DFT results

[hybrid DFT (HSE06)] monoclinic HfO2 (P2_1/c, No. 14), Ir interstitial, charge +2, spin 1/2, about Ci symmetry, nucleus: Hf with 7 O at 2.02 to 2.29 Å, 4.73 Å from the atom with the most spin, mean of 2 alike (remark: hardly checked against measurements for such a metal; the isotropic part lacks core polarization): ¹⁷⁷Hf Fermi contact hyperfine interaction = 8.63 MHz, axial part (A∥ − A_iso)/2 of the ¹⁷⁷Hf hyperfine tensor = 1.40 MHz